Computed values

sliding vdW homobilayer of GaSe (0° twist, initial stacking AbbA BccB, final stacking AbbA CaaC), at +4% biaxial strain, sites lettered from the bottom, anions in capitals
functional: DFT-LDA
remark: not checked against measurements; the LDA lacks long-range dispersion
interlayer E_bind: 9.91 meV/Å^2

6-layer stack of InSe in AbbA BccB CaaC AbbA BccB CaaC stacking, sites lettered from the bottom, anions in capitals
functional: optB86b-vdW
remark: not checked against measurements; sensitive to the choice of valence shells
binding energy per interface between layers: 18.84 meV/Å^2